First-principles data

formula & symmetry & theory & result \\
\hline
Cs$_{3}$SO$_{4}$F & P$\bar{4}$3m & mBJ & computed E$_{g}$ 7.45 eV \\
KTlI$_{2}$ & R3m & LDA & formation energy from the elements -1.26 eV/atom \\